Calculated properties

| crystal | symmetry | system | functional | calculated smallest direct gap [eV] |
|---|---|---|---|---|
| HfZnN2 | P3m1 | +3% strain applied along the [0001] axis | HSE06 | 3.318 |
| 3R-MoS2 | - | - | rev-vdW-DF2 | 1.740 |